DFT results

compound; case; theory; remark; result
amorphous SiO2 surface with 4.1 OH groups per nm²; "band of the O-H stretch of OH bonded to Si (one mode per cell) at the reacting site after the step O-H* + O-Ru(EtCp)* → (O)2Ru* + EtCpH (earlier: Ru(EtCp)(dmpd) binds at O-H and loses dmpd as Hdmpd; dmpd = 2,4-dimethylpentadienyl), 1.5 nm² per periodic cell"; rev-vdW-DF2; "not checked against measurements; one small patch, and a learned potential made the glass; the product may have lower forms"; IR intensity per cell with the field normal to the surface 2.2 km/mol
NH2/NH-terminated β-Si3N4(0001) (6.0 NH2 nm⁻², 6.0 NH nm⁻²); band of the twist of NH2 bonded to Hf and Si (one mode per cell) at the reacting site after the step N-H* + Hf(NMe2)4 → N-Hf(NMe2)3* + HNMe2, 1.5 nm² per periodic cell; DFT-PBEsol; "not checked against measurements; the product may have lower forms; rough, from few k-points"; total in-plane IR intensity per cell (both components added) 110 km/mol
amorphous InGaZnO4 with 6.9 OH per nm²; "band of the W-O stretch of O bonded to Ga and W (mixed with the Ga-O stretch of O bonded to Ga and W; one mode per cell) at the reacting site after the step O-H* + WF6 → O-WF5* + HF, 1.2 nm² cell"; DFT-PBEsol; "not checked against measurements; one small patch, and a learned potential made the glass; the product may have lower forms"; IR intensity per cell with the field normal to the surface 25 km/mol
hydroxyl-terminated hexagonal La2O3(0001) with a surface OH density of 10.0 nm⁻²; band of the O-H stretch of OH bonded to Hf and La (one mode per cell) at the reacting site after the step O-HfCl3* + H2O → O-HfCl2(OH)* + HCl (earlier: HfCl4 binds at O-H and loses Cl as HCl), 1.2 nm² per periodic cell; r2SCAN+rVV10; "not checked against measurements; one of several forms of this termination; the product may have lower forms"; IR intensity per cell with the field normal to the surface 8.0 km/mol
hydroxylated (-111) surface of monoclinic HfO2 with 2.3 terminal OH/nm² and 2.3 bridging OH/nm²; "band of the O-H stretch of hydrogen-bonded OH bonded to two Hf (the higher in wavenumber of 2 such; one mode per cell) at the reacting site after the step O-H* + MoOCl4 → O-MoOCl3* + HCl, 1.3 nm² per periodic cell"; r2SCAN+rVV10; "not checked against measurements; other bonds also changed, which the equation doesn't show; the product may have lower forms"; IR intensity per cell with the field normal to the surface 15 km/mol
Si0.25Ge0.75(001) slab with 2×1 reconstruction and H passivation of the remaining surface sites; "band of the rock of BH2 bonded to two Si (mixed with the twist of BH2 bonded to two Si; one mode per cell) at the reacting site after the step B2H6(g) → BH3* + BH3(g) (at the two atoms of one dimer (bare Si and bare Si)), 2.5 nm² per periodic cell"; rev-vdW-DF2; "not checked against measurements; the product may have lower forms"; IR intensity per cell with the field normal to the surface 0.0 km/mol
OH-terminated α-Al2O3(0001) with 15.3 bridging OH nm⁻²; "band of the bend of OH bonded to two Al and Ru (mixed with the bend of OH bonded to two Al; the highest in wavenumber of 3 such; one mode per cell) at the reacting site after the step O-H* + RuCp2 → O-Ru(C5H5)* + CpH, 1.4 nm² per periodic cell"; DFT-PBEsol; "not checked against measurements; the product may have lower forms"; IR intensity per cell with the field normal to the surface 16 km/mol
clean (0001) surface of ruthenium; band of the symmetric C-H stretch of CH3 bonded to C (one mode per cell) at the reacting site after the step AlMe2(OiPr) → AlMe(OiPr)* + Me*, 1.0 nm² per periodic cell; r2SCAN+rVV10; "not checked against measurements; the product may have lower forms"; IR intensity per cell with the field normal to the surface 7.4 km/mol
clean (110) surface of molybdenum; "band of the C-H stretch of CH3 bonded to Mo and Si (the lower in wavenumber of 2 such; 2 modes per cell) at the reacting site before the step Cl* + SiMe3* → SiMe3Cl (earlier: SiMe3Cl dissociates at its bond to Cl), 1.1 nm² per periodic cell"; r2SCAN+rVV10; not checked against measurements; IR intensity per cell with the field normal to the surface 0.7 km/mol
otherwise H-passivated (110) surface of Si; "band of the umbrella of GeH3 bonded to Ge (mixed with the umbrella of GeH3 bonded to Si; one mode per cell) at the reacting site after the step Ge2H6(g) → GeH3* + GeH3* (at two bonded surface atoms (bare Si and bare Ge)), 1.3 nm² per periodic cell"; r2SCAN+rVV10; "not checked against measurements; the product may have lower forms"; IR intensity per cell with the field normal to the surface 6.5 km/mol
TiN(111) with a full next-N-site layer of O, one in three of them bearing H; band of the O-H stretch of OH bonded to three Ti (3 modes per cell) at the reacting site before the step O-H* + MoO2Cl2 → O-MoO2Cl* + HCl, 0.9 nm² per periodic cell; rev-vdW-DF2; "not checked against measurements; an idealized termination"; IR intensity per cell with the field normal to the surface 110 km/mol
clean (0001) surface of cobalt; "band of the bend of CH bonded to two C and two Co (the lower in wavenumber of 2 such; one mode per cell) at the reacting site after the step aniline → NHPh* + H* (aniline dissociates at a bond to H), 0.8 nm² per periodic cell"; DFT-PBEsol; "not checked against measurements; the product may have lower forms"; IR intensity per cell with the field normal to the surface 0.4 km/mol
clean (111) surface of iridium; "band of the antisymmetric N-C stretch of CH3 bonded to N (mixed with the rock of CH3 bonded to N; the 2nd highest in wavenumber of 3 such; one mode per cell) at the reacting site after the step Ti(NMe2)4 → Ti(NMe2)3* + NMe2*, 1.0 nm² per periodic cell"; DFT-PBEsol; "not checked against measurements; the product may have lower forms"; IR intensity per cell with the field normal to the surface 0.1 km/mol
clean (111) surface of rhodium; "band of the N-N stretch of NH2 bonded to N and Rh (mixed with the wag of NH2 bonded to N and Rh; one mode per cell) at the reacting site after the step N2H4 → NHNH2* + H* (N2H4 dissociates at a bond to H), 1.0 nm² per periodic cell"; r2SCAN+rVV10; "not checked against measurements; the product may have lower forms"; IR intensity per cell with the field normal to the surface 2.9 km/mol
clean (100) surface of copper; "band of the antisymmetric Cu-N stretch of N bonded to two C and two Cu (mixed with the skeletal bend at N bonded to two C and two Cu; one mode per cell) at the reacting site after the step SiMe3(NMe2) → SiMe3* + NMe2*, 1.0 nm² per periodic cell"; rev-vdW-DF2; "not checked against measurements; the product may have lower forms"; IR intensity per cell with the field normal to the surface 0.0 km/mol